DFT results

r2SCAN run on NiPdSi2 (P21/m) finished: phonon free energy at 50 K = 43 meV atom⁻¹, phonon free energy at 100 K = 41 meV atom⁻¹, phonon free energy at 200 K = 28 meV atom⁻¹, phonon free energy at 298 K = 6 meV atom⁻¹, phonon free energy at 600 K = -104 meV atom⁻¹, phonon free energy at 1000 K = -308 meV atom⁻¹
r²SCAN+U+rVV10 run on Br2Ni (R-3m, rhombohedral), at 600 kelvin finished: frequency below which phonons contribute 50% of κL = 69 cm-1, frequency below which phonons contribute 90% of κL = 113 cm-1
r²SCAN+rVV10 run on Ca2ZnSb2 (Ibam) (remark: may be too low, without LO-TO splitting) finished: ω_max = 222 cm-1
r2SCAN run on Ba2CaC6O6N6 (R-3) finished: Ba root mean square displacement (1D RMSD) at 298 K = 0.101 Å, Ca root mean square displacement (1D RMSD) at 298 K = 0.099 Å, C root mean square displacement (1D RMSD) at 298 K = 0.094 Å, O root mean square displacement (1D RMSD) at 298 K = 0.110 Å, N root mean square displacement (1D RMSD) at 298 K = 0.106 Å
r2SCAN run on CuInSTe (Cc, monoclinic) finished: average static dielectric constant = 13.5, mean polar phonon frequency = 27 meV, mean phonon frequency = 19 meV
PBEsol+SOC run on Rh2Th (P63/mmc, hexagonal) finished: plasma energy ħω_p along a = 2.0 eV, plasma energy along the c axis = 1.7 eV
r²SCAN+U+rVV10 run on AgCoF6 (P-1), at 300 K finished: phonon thermal conductivity in the a direction inside one 100 nm grain = 3.7 W/mK, grain-interior phonon thermal conductivity parallel to b at 100 nm grain size = 2.4 W/mK, lattice contribution to the thermal conductivity along c within one grain of size 100 nm = 4.6 W/mK
r²SCAN+U run on BiMnO3 (C2/c) finished: ω_max = 606 cm-1, maximum ωLO(Γ) = 606 cm-1, mean vibrational frequency = 299 cm-1, Debye temperature θD from the average phonon frequency = 573 K, largest gap in the phonon spectrum = 0 cm-1, zero-point energy (ZPE) = 55.6 meV atom⁻¹